First-principles data

a free-standing (-111) film of 6 cation layers cut from monoclinic (P21/c) Hf0.5Zr0.5O2, Hf and Zr in alternate planes, bare, doped with 2 Sm for Hf and 1 O vacancy per 44 Å² cell, dopants in the second cation layer / one-shot HSE06 on r2SCAN+rVV10 orbitals and geometries (remark: the same calculation in r2SCAN+rVV10 missed its lab check; includes a move of the O vacancy to the surface) / E_seg relative to the middle of the film (negative means favorable) -0.492 eV per Sm